Formula & Space group & System & Method & Average nearest-neighbor outward relaxation at the defect site [angstrom] & max. displacement of host atoms [angstrom] \\
\hline
rhombohedral SnSiGe₂ & R3m, #160 & neutral Ge vacancy (V_Ge) (next to 3 Si and 1 Sn), 28 atoms per supercell & PBEsol & -0.510 & 2.178 \\